Computed values

[RPBE] cobalt (space group P63/mmc), substitutional Nb on the Co site at a prismatic ⟨a⟩ edge dislocation, slip vector 1/3⟨11-20⟩, slip plane (1-100), dislocation line parallel to [0001], linear defect density 1 per 8.2 Å (remark: the same calculation in r2SCAN missed its lab check in other metals): defect–dislocation interaction energy, with attraction counted as positive = 1.03 eV